Within DFT-PBEsol, Ti substituting for Sc at the Σ11 (113)[1-10] symmetric tilt grain boundary in L12 Al3Sc (one solute atom per 1.11 nm²) (remark: not checked against measurements) is found to have a free-surface minus interface segregation energy per solute atom (Rice-Wang, negative = embrittling), with the most stable site on either fracture surface of 0.05 eV.
Within DFT-PBEsol, Ag at the coincidence interface of Cu(111) with cubic (3C) SiC(111) terminated by Si (interfacial solute density of one atom per 0.72 nm², 13:9 surface cells in coincidence at 13.9°, SiC side strained by -1.4% and -1.4%) (remark: the same calculation in r2SCAN missed its lab check; an idealized interface, with no sites tried inside the SiC; the conductor would break within itself first) is found to have a Rice-Wang change in work of separation per solute atom, solute on the Cu fracture surface (negative if embrittling) of -0.47 eV.
Within DFT-PBEsol, interstitial O at the metastable form of the coincidence interface of Al-terminated θ-CuAl2(001) with N-terminated WC-type TaN(0001) (interfacial solute density of one atom per 1.08 nm², 3:15 surface cells in coincidence at 15°, TaN side strained by 0.1% and -3.7%) (remark: the same calculation in r2SCAN missed its lab check; an idealized interface, with no sites tried inside the TaN; the clean interface may be only metastable; a lower structure may exist; the fracture surfaces are metastable; the conductor would break within itself first) is found to have a free-surface minus interface segregation energy per solute atom (Rice-Wang, negative = embrittling), with the solute on the TaN fracture surface of 1.27 eV.
B_i at the t-WSi₂(110)/3C-SiC(111) CSL interface (Si-terminated SiC) (interfacial solute density of one atom per 0.71 nm², 4:9 surface cells in coincidence at 0.2°, SiC side strained by -1.7% and -2.5%) was studied in DFT-PBEsol (remark: the same calculation in r2SCAN missed its lab check; an idealized interface, with no sites tried inside the SiC; includes a transfer of charge that parted faces wouldn't have), where its free-surface minus interface segregation energy per solute atom (Rice-Wang, negative = embrittling), with the solute on the SiC fracture surface equals -1.45 eV.
Within DFT-r2SCAN, interstitial H at the coincidence interface of Si-terminated CoSi2(111) with N-terminated WC-type TaN(0001) (one solute atom per 0.86 nm², matched at 7:12 surface cells, rotated by 10.9°, TaN strained by -2.2% and -2.2%) (remark: this method missed its lab check; an idealized interface, with no sites tried inside the TaN; a lower structure may exist; the clean interface may be only metastable; the conductor would break within itself first; the fracture surfaces are metastable) is found to have a free-surface minus interface segregation energy per solute atom (Rice-Wang, negative = embrittling), with the solute on the TaN fracture surface of -1.31 eV and a ΔW_sep/A, solute on the TaN fracture surface of -0.25 J m-2.
Within DFT-r2SCAN, interfacial Al at coincident Cu(001)/TiN(001) (interfacial solute density of one atom per 0.83 nm², 13:9 surface cells in coincidence at 33.7°, TiN side strained by 1.5% and 1.5%) (remark: this method missed its lab check; an idealized interface, with no sites tried inside the TiN) is found to have a free-surface minus interface segregation energy per solute atom (Rice-Wang, negative = embrittling), with the solute on the TiN fracture surface of 1.90 eV and a ΔW_sep/A, solute on the TiN fracture surface of 0.37 J m-2.
Cl substituting for W at the coincidence interface of tetragonal WSi2(110) with Ta-terminated WC-type TaN(0001) (one solute atom per 0.71 nm², matched at 4:9 surface cells, rotated by 0.2°, TaN strained by 3.1% and 2.3%) was studied in DFT-r2SCAN (remark: this method missed its lab check; an idealized interface, with no sites tried inside the TaN; the host has moments that may be an artifact; the conductor would break within itself first), where its free-surface minus interface segregation energy per solute atom (Rice-Wang, negative = embrittling), with the solute on the WSi₂ fracture surface equals -3.67 eV and its ΔW_sep/A, solute on the WSi₂ fracture surface equals -0.83 J m-2.
Within DFT-r2SCAN, Mg substituting for Al at the (112)[1-10] symmetric tilt grain boundary in θ-CuAl2 (one solute atom per 0.83 nm²) (remark: not checked against measurements; the fracture surfaces are metastable) is found to have a free-surface minus interface segregation energy per solute atom (Rice-Wang, negative = embrittling), with the most stable site on either fracture surface of -0.15 eV, an areal change in separation energy caused by the solute, for the most favorable site on either fracture surface of -0.03 J m-2 and a surface segregation energy from a substitutional site in bulk CuAl₂, solute at its most stable site on either fracture surface (negative if bound) of -0.53 eV.
interstitial C at the coincidence interface of Al-terminated θ-CuAl2(001) with TiN(001) (one solute atom per 0.72 nm², matched at 1:4 surface cells, rotated by 0°, TiN strained by 0.3% and 0.3%) was studied in DFT-r2SCAN (remark: this method missed its lab check; an idealized interface, with no sites tried inside the TiN), where its free-surface minus interface segregation energy per solute atom (Rice-Wang, negative = embrittling), with the solute on the TiN fracture surface equals 0.89 eV and its ΔW_sep/A, solute on the TiN fracture surface equals 0.20 J m-2.
interstitial F at the (131) twin boundary in C54 TiSi2 (one solute atom per 0.73 nm², with a the shortest axis and c the longest) was studied in RPBE (remark: not checked against measurements), where its free-surface minus interface segregation energy per solute atom (Rice-Wang, negative = embrittling), with the most stable site on either fracture surface equals -3.82 eV.
Within RPBE, Sb substituting for Si at the Σ9 (221)[1-10] symmetric tilt grain boundary in fluorite CoSi2 (solute coverage of one atom per 1.27 nm²) (remark: not checked against measurements) is found to have a Rice-Wang change in cleavage work per impurity atom (negative when embrittling), impurity left in place on cleavage of -1.38 eV.
Within DFT-r2SCAN, Mg at the Σ9 (221)[1-10] symmetric tilt grain boundary in fcc Cu (one solute atom per 0.77 nm²) (remark: only its sign was checked against measurements) is found to have a free-surface minus interface segregation energy per solute atom (Rice-Wang, negative = embrittling), with the most stable site on either fracture surface of -0.43 eV and an areal change in separation energy caused by the solute, for the most favorable site on either fracture surface of -0.09 J m-2.
Within RPBE, B substituting for Si at the (114)[1-10] symmetric tilt grain boundary in C11b MoSi2 (one solute atom per 0.81 nm²) (remark: not checked against measurements; the fracture surfaces are metastable) is found to have a free-surface minus interface segregation energy per solute atom (Rice-Wang, negative = embrittling), with the most stable site on either fracture surface of 0.33 eV.
Within DFT-PBEsol, Al impurity at the coincidence-matched Ir(111)/Ta(110) (bcc) heterointerface (solute coverage 1 atom per 0.77 nm², 6:5 coincidence cell, 19.5° rotation, Ta strained 0.8% and -1.3%) (remark: the same calculation in r2SCAN missed its lab check; an idealized interface, with no sites tried inside the Ta; the conductor would break within itself first) is found to have a Rice-Wang change in work of separation per solute atom, solute on the Ir fracture surface (negative if embrittling) of -0.42 eV.
C11b WSi₂ with Cl substituted on Si sites at the (114)[1-10] symmetric tilt grain boundary (solute coverage of one atom per 0.82 nm²) was studied in RPBE (remark: not checked against measurements), where its Rice-Wang change in cleavage work per impurity atom (negative when embrittling), impurity left in place on cleavage equals -2.97 eV.
Within RPBE, Ti at the coincidence interface between Ir(111) and Ti-terminated TiN(111) (interfacial solute density of one atom per 1.02 nm², 16:13 surface cells in coincidence at 13.9°, TiN side strained by 0.8% and 0.8%) (remark: the same calculation in r2SCAN missed its lab check; an idealized interface, with no sites tried inside the TiN; the conductor would break within itself first) is found to have a Rice-Wang change in work of separation per solute atom, solute on the Ir fracture surface (negative if embrittling) of -0.43 eV.
Within DFT-r2SCAN, Ti at the coincidence boundary between Ru (0001) and TiN (001) (interfacial solute density of one atom per 1.01 nm², 16:11 surface cells in coincidence at 4.3°, TiN side strained by 3.1% and -0.2%) (remark: this method missed its lab check; an idealized interface, with no sites tried inside the TiN) is found to have a Rice-Wang change in work of separation per solute atom, solute on the Ru fracture surface (negative if embrittling) of 0.13 eV and a Δ(2γ_int), solute on the Ru fracture surface of 0.02 J m-2.
Within DFT-PBEsol, interstitial H at the coincidence interface of Si-terminated CoSi2(111) with N-terminated wurtzite AlN(000-1) (one solute atom per 1.10 nm², matched at 9:13 surface cells, rotated by 13.9°, AlN strained by 0.7% and 0.7%) (remark: the same calculation in r2SCAN missed its lab check; an idealized interface, with no sites tried inside the AlN; the conductor would break within itself first) is found to have a free-surface minus interface segregation energy per solute atom (Rice-Wang, negative = embrittling), with the solute on the CoSi₂ fracture surface of -0.24 eV.
Within RPBE, B at the coincidence interface of Mo(110) with TiN(001) (one solute atom per 0.84 nm², matched at 12:10 surface cells, rotated by 26.2°, TiN strained by -1.9% and -4.1%) (remark: the same calculation in r2SCAN missed its lab check; an idealized interface, with no sites tried inside the TiN; the fracture surfaces are metastable) is found to have a free-surface minus interface segregation energy per solute atom (Rice-Wang, negative = embrittling), with the solute on the TiN fracture surface of 4.09 eV.
substitutional W at the Al site of the Σ5 (310)[001] symmetric tilt grain boundary in CsCl-type RhAl (solute coverage of one atom per 0.84 nm²) was studied in DFT-r2SCAN (remark: not checked against measurements), where its Rice-Wang change in cleavage work per impurity atom (negative when embrittling), impurity left in place on cleavage equals 0.75 eV, its segregation-induced change in ideal work of fracture per unit area, solute staying at its as-cleaved site equals 0.14 J m-2 and its as-cleaved fracture-surface segregation energy relative to substitutional solute in bulk RhAl (negative = attractive) equals -0.72 eV.
Within DFT-r2SCAN, interstitial hydrogen at the commensurate interface between Ti(0001) and silicon-terminated CoSi₂(111) (solute coverage 1 atom per 0.86 nm², 7:12 coincidence cell, 10.9° rotation, Ti strained -2.2% and -2.2%) (remark: this method missed its lab check; an idealized interface, with no sites tried inside the Ti; the partner has distorted; the fracture surfaces are metastable; the host has moments that may be an artifact; the interface was relaxed in a higher electronic state; the conductor would break within itself first) is found to have a free-surface minus interface segregation energy per solute atom (Rice-Wang, negative = embrittling), with the solute on the CoSi₂ fracture surface of 0.35 eV and a ΔW_sep/A, solute on the CoSi₂ fracture surface of 0.07 J m-2.
Within DFT-PBEsol, hcp Ru (10-11)[1-210] symmetric tilt grain boundary containing Nb (solute coverage of one atom per 0.66 nm²) (remark: only its sign in r2SCAN was checked against measurements) is found to have a free-surface minus interface segregation energy per solute atom (Rice-Wang, negative = embrittling), with the most stable site on either fracture surface of -0.10 eV.
Within DFT-r2SCAN, substitutional W at the Al site of the Σ5 (310)[001] symmetric tilt grain boundary in CsCl-type IrAl (solute coverage of one atom per 0.85 nm²) (remark: not checked against measurements) is found to have a Rice-Wang change in cleavage work per impurity atom (negative when embrittling), impurity left in place on cleavage of 1.15 eV, a segregation-induced change in ideal work of fracture per unit area, solute staying at its as-cleaved site of 0.22 J m-2 and an as-cleaved fracture-surface segregation energy relative to substitutional solute in bulk IrAl (negative = attractive) of -1.30 eV.
Si substituting for Al at the Σ9 (221)[1-10] symmetric tilt grain boundary in CsCl-type RuAl (solute coverage of one atom per 0.80 nm²) was studied in DFT-PBEsol (remark: not checked against measurements), where its free-surface minus interface segregation energy per solute atom (Rice-Wang, negative = embrittling), with the most stable site on either fracture surface equals 0.06 eV.
interstitial F at the coincidence interface of Pnma NiSi(010) with two sheets of graphene (solute density one per 1.13 nm², 4:21 coincidence cell, 12.6° rotation, graphene strained by 2.4% and 1%) was studied in RPBE+D4 (remark: the same calculation in r2SCAN missed its lab check; an idealized interface, with no sites tried inside the graphene), where its W_sep(with solute) − W_sep(clean) per solute atom (Rice-Wang, solute on the graphene fracture surface) equals 3.33 eV.
P solute at the Σ9(114)[1-10] STGB in fcc Ir (solute coverage of one atom per 1.25 nm²) was studied in DFT-PBEsol (remark: only its sign in r2SCAN was checked against measurements; the parted cell's thin grains changed as it relaxed), where its free-surface minus interface segregation energy per solute atom (Rice-Wang, negative = embrittling), with the most stable site on either fracture surface equals -1.70 eV.
Within RPBE+D4, Cl substituting for Ni at the coincidence interface of NiAl(110) with two sheets of graphene (solute density one per 1.04 nm², 9:20 coincidence cell, 30° rotation, graphene strained by 0.8% and -1.2%) (remark: the same calculation in r2SCAN missed its lab check; an idealized interface, with no sites tried inside the graphene) is found to have a free-surface minus interface segregation energy per solute atom (Rice-Wang, negative = embrittling), with the solute on the NiAl fracture surface of -0.55 eV.
Within RPBE, Al-site Ta at the [1-10] symmetric tilt Σ3 (112) grain boundary in CsCl-type NiAl (solute coverage of one atom per 0.80 nm²) (remark: not checked against measurements) is found to have a free-surface minus interface segregation energy per solute atom (Rice-Wang, negative = embrittling), with the most stable site on either fracture surface of -0.21 eV.
Within RPBE, substitutional S on the Al site at the NiAl(110)/Ru(0001) coincidence interface (solute coverage 1 atom per 0.93 nm², 8:15 coincidence cell, 30° rotation, Ru strained -0.2% and -2.2%) (remark: the same calculation in r2SCAN missed its lab check; an idealized interface, with no sites tried inside the Ru; the conductor would break within itself first) is found to have a Rice-Wang change in work of separation per solute atom, solute on the Ru fracture surface (negative if embrittling) of -1.98 eV.
interstitial N at the coincidence interface of Al3Sc(111) with N-terminated WC-type TaN(0001) (interfacial solute density of one atom per 0.87 nm², 1:4 surface cells in coincidence at 0°, TaN side strained by -1.6% and -1.6%) was studied in RPBE (remark: the same calculation in r2SCAN missed its lab check; an idealized interface, with no sites tried inside the TaN; the conductor would break within itself first; the fracture surfaces are metastable), where its free-surface minus interface segregation energy per solute atom (Rice-Wang, negative = embrittling), with the solute on the Al₃Sc fracture surface equals -0.47 eV.
Within DFT-r2SCAN, Ta segregant at the coincidence interface between Mo(110) and β-Si₃N₄(0001) (interfacial solute density of one atom per 1.05 nm², 15:2 surface cells in coincidence at 19.5°, Si₃N₄ side strained by 3.6% and 1.5%) (remark: this method missed its lab check; an idealized interface, with no sites tried inside the Si3N4) is found to have a Rice-Wang change in work of separation per solute atom, solute on the Mo fracture surface (negative if embrittling) of 0.43 eV and a Δ(2γ_int), solute on the Mo fracture surface of 0.07 J m-2.
Cl substituting for Al at the coincidence interface of IrAl(110) with Ta-terminated WC-type TaN(0001) (interfacial solute density of one atom per 1.14 nm², 9:16 surface cells in coincidence at 5.9°, TaN side strained by -0.4% and -4.2%) was studied in RPBE (remark: the same calculation in r2SCAN missed its lab check; an idealized interface, with no sites tried inside the TaN; the conductor would break within itself first), where its free-surface minus interface segregation energy per solute atom (Rice-Wang, negative = embrittling), with the solute on the TaN fracture surface equals -3.26 eV.